Computed values

Task: estimate the r2SCAN+rVV10 result for the etch step (*N)(*O)2Si(NH2) + HF(g) + NH3(g) → (*N)(*O)SiF(NH2) + *OH + NH3(g) (HF breaking the Si-O back bond, with NH3 as the proton's relay) on amorphous Si$_2$N$_2$O surface with 1.7 NH$_2$/nm², 3.4 OH/nm² and 3.4 NH/nm² (reacting Si: initial d(Si-O) = 1.63, 1.64 Å, d(Si-N) = 1.71, 1.72 Å, 1.63 Å bond broken, 1.18 nm² supercell) (remark: its edge-sharing tetrahedra may be unusually reactive; one patch of a glass that a learned potential made; one site of one small amorphous model; the surface is metastable, as it has a lower form).
Answer: d(Si–F) of the new bond in the product 1.59 Å and d(O–H) of the new bond in the product 0.97 Å